DFT results

| formula | case | functional | remark | valence-band maximum (VBM) energy of MoS2 aligned to the vacuum beneath the polar layer [eV] | conduction band offset ΔE_c (MoS2 minus polar layer) [eV] | conduction band edge E_c of MoS2 with respect to the vacuum level beneath the polar layer [eV] |
|---|---|---|---|---|---|---|
| vertical stack of monolayer MoS2 (top) and polar monolayer α-In2Se3 (bottom) | √7×√7 on 2×2 cells, rotated by 19°, the polar layer strained to fit, the polar layer's dipole away from MoS2, which lies on its sixfold side | rev-vdW-DF2 with spin-orbit coupling | not checked against measurements | -5.090 | 1.335 | -3.415 |